Computed values

We ran HSE on a nearest-neighbor Hᵢ–Vac_Si pair in diamond cubic Si (charge 0, spin 1/2, about Cs symmetry, nucleus: Si with 3 Si at 2.35 to 2.49 Å, 3.72 Å from the atom with the most spin, mean of 2 alike) and found that its Voronoi atomic spin population ρ is 0.023 electrons, its PAW-sphere s spin population of the atom is 0.003 electrons, its local p-channel spin population (PAW-sphere projection) is 0.004 electrons and its atomic d spin population ρd (PAW sphere) is 0.002 electrons.